Simulation summary

Q: What does Boltzmann equation in PET-MAD, on a structure that the potential relaxed and DFT didn't give for Rb2As3 (space group Fddd) (temperature: 300)?
A: The mean relative phonon linewidth at room temperature (BTE, machine-learning potential) is 25.59 %.

Task: estimate the Boltzmann equation in PET-OMat, on a structure that the potential relaxed and DFT didn't result for NiCsO2 (space group C222_1) (temperature: 300).
Answer: mean relative phonon linewidth at room temperature (BTE, machine-learning potential) 10.91 %